With scalar-relativistic r2SCAN, we obtain for an isolated neutral O–Au atom pair (lowest state found, classical two-body scattering using the repulsive portion of V(R), COM collision energy) (remark: not checked against measurements) a transport cross-section σ$_{tr}$ at E = 100 eV of 2.99 Å², a transport cross-section σ$_{tr}$ at E = 300 eV of 1.85 Å², a transport cross-section σ$_{tr}$ at E = 1000 eV of 0.972 Å² and a transport cross-section σ$_{tr}$ at E = 3000 eV of 0.473 Å².